DFT-HSE06 run on Ti3PoCl7 (P3m1) finished: calculated layer band gap = 2.23 eV